Computed values

We ran DFT-r2SCAN on a neutral W vacancy in W3Mo in Fm-3m (site 8c at 0.25 0.25 0.25, W-rich) and found that its unrelaxed formation energy is 3.50 eV and its change of net moment is 0.0 μB.

We ran DFT-r2SCAN on a neutral Sr monovacancy (V_Sr) in barium strontium titanium oxide (BaSr3Ti4O12) in I4mm, #107 (site 4b at 0 0.5 0.5, Sr-rich) and found that its unrelaxed formation energy is 10.45 eV and its change of net moment is 0.0 μB.

When a neutral O monovacancy (V_O) in GeNaO5Ta in C2/c, #15 (site 8f at 0.2 0.44 0.91, O-rich) is calculated with DFT-r2SCAN, the unrelaxed formation energy is 5.22 eV and the change of net moment is 0.0 μB.

We ran DFT-r2SCAN on a neutral Ga monovacancy (V_Ga) in chalcopyrite AsGa2P in I-42d, #122 (Ga-rich) and found that its unrelaxed formation energy is 4.43 eV.

When a neutral Ga vacancy in Ba2GaGeN in P21/m (Ga-rich) is calculated with r2SCAN+rVV10, the unrelaxed formation energy is 3.53 eV.

When a neutral O monovacancy (V_O) in Ag2O4SiZn in I-4, #82 (O-rich) is calculated with DFT-r2SCAN, the unrelaxed formation energy is 4.70 eV and the change of net moment is 0.0 μB.

When a neutral Mg monovacancy (V_Mg) in magnesium cadmium oxide (MgCd4O5) in I-4, #82 (Mg-rich) is calculated with DFT-r2SCAN, the unrelaxed formation energy is 9.73 eV and the change of net moment is 2 μB.

We ran DFT-r2SCAN on a neutral Sn monovacancy (V_Sn) in La3Sn5 intermetallic in Cmcm, #63 (site 8f at 0 0.18 0.55, Sn-rich) and found that its unrelaxed formation energy is 0.77 eV.

When a neutral Si vacancy in Co3NiSi8 in Pm-3m (Si-rich) is calculated with DFT-r2SCAN, the unrelaxed formation energy is 2.58 eV and the change of net moment is 0.0 μB.

When a neutral O monovacancy (V_O) in barium molybdenum oxide (Ba3Mo2O9) in R-3c, #167 (site 18e at 0.85 0 0.25, O-rich) is calculated with DFT-r2SCAN, the unrelaxed formation energy is 4.84 eV and the change of net moment is 0.0 μB.

When a neutral O monovacancy (V_O) in ilmenite-type calcium tin oxide (O-rich) is calculated with DFT-r2SCAN, the unrelaxed formation energy is 5.15 eV and the change of net moment is 0.0 μB.

We ran DFT-r2SCAN on a neutral Cu monovacancy (V_Cu) in Cu7Al intermetallic in Fm-3m, #225 (site 4a at 0 0 0, Cu-rich) and found that its unrelaxed formation energy is 1.06 eV and its change of net moment is 0.0 μB.

When a neutral In monovacancy (V_In) in barium indium oxide (Ba11In6O3) in I4/mcm, #140 (site 8h at 0.07 0.57 0, In-rich) is calculated with DFT-r2SCAN, the unrelaxed formation energy is 1.81 eV.

When a neutral Sr monovacancy (V_Sr) in strontium tin oxide (SrSnO3) in Imma, #74 (Sr-rich) is calculated with DFT-r2SCAN (remark: Another defect let the crystal relax to a form that is 3 meV per atom lower, so the crystal is unstable at 0 K, and these numbers are for the undistorted form), the unrelaxed formation energy is 10.98 eV.

We ran DFT-r2SCAN on a neutral Si monovacancy (V_Si) in zirconium manganese silicide (ZrMnSi2) in Pbam, #55 (site 4h at 0.04 0.62 0.5, Si-rich) and found that its unrelaxed formation energy is 2.20 eV and its change of net moment is 0.0 μB.

When a neutral Sr monovacancy (V_Sr) in strontium tetraborate (SrB4O7) in Pmn2_1, #31 (Sr-rich) is calculated with DFT-r2SCAN, the unrelaxed formation energy is 12.00 eV and the change of net moment is 2 μB.